Simulation summary

formula & symmetry & case & method & remark & result \\
\hline
clean m-ZrO$_2$(-111) & - & N atom (bonded to 2 C and Si, and to Zr of the surface) of intact adsorbed SiH2(NEt2)2, at a coverage of 0.75/nm² & r²SCAN ΔSCF on r²SCAN+rVV10 geometries & its lab check passed, but had no case like this & BE(N 1s) relative to E$_{vac}$ of the surface prior to adsorption (single-line experimental calibration) 403.56 eV \\
an O vacancy with added NH near the interface of amorphous SiO2 on amorphous InGaZnO4 (model 2) & - & 5.7 Å into the amorphous SiO2 from interface 2 & HSE06 hybrid DFT & one site in one model; a lower state of another sort isn't counted; not checked against measurements & NH binding energy E$_b$ (free-radical reference, E$_F$ at the a-InGaZnO$_4$ VBM, positive = bound) 1.87 eV; binding energy of NH relative to the free radical (Fermi energy at the centre of the band gap of amorphous InGaZnO$_4$, positive if favourable) 4.50 eV \\
α-cristobalite SiO$_2$(101) slab bearing 4.9 single silanols (≡Si-OH) per square nanometer of surface & - & band of the rock of CH3 bonded to N (the 3rd highest in wavenumber of 3 such; 4 modes per cell) at the reacting site after the step O-H* + HfCp(NMe2)3 → O-Hf(C5H5)(NMe2)2* + HNMe2, 1.6 nm² supercell & rev-vdW-DF2 & not checked against measurements; the product may have lower forms & surface-normal component of the infrared intensity per cell 17 km/mol \\
O out-diffusion at Al-terminated NiAl(100) & - & O overlayer of areal density 10.6 nm⁻² (7 atoms per cell), most weakly held atom rising from its optimal site 2.15 to 4.3 Å beneath the surface to its optimal site no more than 2.15 Å beneath it, remainder left adsorbed & r²SCAN+rVV10 on rescaled rev-vdW-DF2 geometries & not checked against measurements; the layer reconstructs the surface, and other reconstructions may be lower; a whole plane shifted sideways, so it may depend on the slab's size; metastable, as a structure with another adatom moved lies lower; the saddle leads to a state with a displaced host atom; not the effective barrier, as the route passes a lower minimum that would trap the atom & saddle-point energy relative to the initial site, ZPE not included 0.03 eV \\
gas-phase proton-transfer reaction W(CH$_3$)$_5$(OH) + H$_2$O → W(CH$_3$)$_4$(OH)$_2$ + CH$_4$ & - & - & transition-state theory with Eckart tunneling on r²SCAN-D4//ωB97X-D3(BJ) & the same calculation in ωB97M-V missed its lab check on rates & log₁₀ of the rate coefficient in cm³ molecule⁻¹ s⁻¹ at 100 °C in the high-pressure limit -18.9; log₁₀ of the rate coefficient in cm³ molecule⁻¹ s⁻¹ at 200 °C in the high-pressure limit -18.1; log₁₀ of the rate coefficient in cm³ molecule⁻¹ s⁻¹ at 300 °C in the high-pressure limit -17.5; log₁₀ of the rate coefficient in cm³ molecule⁻¹ s⁻¹ at 400 °C in the high-pressure limit -17.1 \\
cubic yttrium oxide & - & pair made of an Al substitutional on Y and a F substitutional on O, -1 charge state, on the yttrium site with 6 oxygen neighbors between 2.25 and 2.33 Å & r2SCAN meta-GGA & such values missed their lab check & initial-state O 1s core-level shift ΔE$_B$ with respect to the perfect crystal for the atom at 2.0 Å from the defect centre -0.07 eV; initial-state O 1s core-level shift ΔE$_B$ with respect to the perfect crystal for the atom at 2.2 Å from the defect centre -0.07 eV; initial-state O 1s core-level shift ΔE$_B$ with respect to the perfect crystal for the atom at 2.5 Å from the defect centre -0.13 eV; initial-state O 1s core-level shift ΔE$_B$ with respect to the perfect crystal for the atom at 2.6 Å from the defect centre -0.71 eV; initial-state O 1s core-level shift ΔE$_B$ with respect to the perfect crystal for the atom at 2.7 Å from the defect centre -0.75 eV; initial-state O 1s BE shift vs. pristine bulk (one atom at 3.8 Å from the defect center, lower-valued of 2 distinct environments there) -0.15 eV \\
HF attack on an InCl$_2$(H$_2$O)-AsH$_2$ cluster representing InAs with In–As bond rupture in aqueous medium & - & 3 additional explicit waters, etchant concentration 1 mol L⁻¹, via initial coordination of the entering ligand to the metal, not the lowest route located & ωB97M-V/SMD//B3LYP-D4 & this method missed its lab check; the vibrations don't confirm a saddle; the metal has fewer neighbors than in many solids, so may react far more easily than its film; the metal may hold too few waters; ωB97M-V's barriers on metals are below measured ones & effective activation Gibbs energy at 25 °C (maximum rise above the lowest preceding minimum, reactants included) 78.6 kJ mol⁻¹ \\
zinc-blende GaAs & F-43m & Te on As's site next to a vacancy of Ga, net spin 2 μB at charge 0 and 1 μB at charge -1 & HISS & such values missed their lab check & energy released on relaxing charge state 0 from the equilibrium geometry of charge state -1 to its own 0.16 eV; Huang-Rhys parameter for charge state 0, from the relaxed geometry of charge state -1 22; ħω_eff, charge state q = 0, along the 0/-1 configuration coordinate 7 meV; energy released on relaxing charge state -1 from the equilibrium geometry of charge state 0 to its own 0.28 eV; Huang-Rhys parameter for charge state -1, from the relaxed geometry of charge state 0 20; ħω_eff, charge state q = -1, along the 0/-1 configuration coordinate 14 meV \\
uncovered InP(110) & - & band of the Hf-Cl stretch of Cl bonded to Hf (one mode per cell) at the reacting site after the step HfCl4 → HfCl3* + Cl*, 1.5 nm² supercell & GGA-PBEsol & the product may have lower forms & harmonic frequency 405 1/cm \\
O-vacancy defect near the Hf$_{0.5}$Zr$_{0.5}$O$_2$(100) (orthorhombic)/Al$_2$O$_3$ (amorphous) interface & - & site 4.6 Å inside orthorhombic Hf$_{0.5}$Zr$_{0.5}$O$_2$, counted from interface 2, coordinated to 1 Hf and 2 Zr & HISS & one site in one model; the same calculation in HSE06 missed its lab check & effective U for charge state +1 0.56 eV; effective U for charge state 0 1.25 eV; effective U for charge state -1 -0.17 eV \\
Ni at the coincidence interface of Ru(0001) with O-terminated α-quartz SiO2(0001) & - & one solute atom per 0.82 nm², matched at 13:4 surface cells, rotated by 13.9°, SiO2 strained by -0.9% and -0.9% & RPBE & not checked against measurements; an idealized interface, with no sites tried inside the SiO2 & energy change on moving the solute from a substitutional site in bulk Ru to the most stable segregation site 0.07 eV \\
gold (Au) & #225 & vacancy-mediated Os diffusion, occupying the Au lattice site, associated with a missing Au atom & PBEsol on r²SCAN geometries & not checked against measurements; a moment differs between the k-meshes & activation energy for migration in three dimensions 1.82 eV; solute–vacancy binding energy (positive = attractive) 0.02 eV \\
a-In–Ga–Zn–O with cation ratio In:Ga:Zn = 1:1:2 & - & O atom (bonded to 1 In and 2 Zn; 3.07 Å from the defect) at an O vacancy (charge +2; the missing O was bonded to 2 In and 2 Zn; nearest metals Zn at 2.3 Å, In at 2.3 Å, In at 2.3 Å, Zn at 2.8 Å and Zn at 3.2 Å) & LAK on r²SCAN geometries & such values missed their lab check; a learned potential made the glass & C_Q(¹⁷O) 5.18 MHz \\
H interstitial in 4:1:1 (In:Sn:Zn) amorphous In-Sn-Zn oxide & - & structure 2, 150 atoms per cell, E$_F$ = E$_C$, μ = ½E(H$_2$) & HSE06 hybrid DFT & a learned potential made the glass; not checked against measurements & minimum formation energy among the sites for charge +1 -1.59 eV; minimum E$_{form}$ over sites (q = -1, non-hydride structures omitted at q = -1) 0.99 eV \\
Zn/W co-substituted wurtzite GaN with cation-site fractions of 12.5% Zn and 4.17% W & - & fully relaxed, one Ga$_{40}$Zn$_6$W$_2$N$_{48}$ SQS, lowest unconstrained polarization switching pathway found for 48 f.u. & GGA-PBEsol & not checked against measurements & ferroelectric switching energy barrier 98.3 meV per formula unit \\
platinum dialuminide (PtAl$_2$) & #225 & one B atom captured by the Pt monovacancy, B in 8-fold Al coordination & r2SCAN meta-GGA & - & lowest of the three local vibrational mode energies of B (host atoms fixed) 45 meV; ħω_2 of B in the frozen host (ω$_1$ ≤ ω$_2$ ≤ ω$_3$) 45 meV; highest vibrational mode energy ħω of B (host atoms fixed) 45 meV \\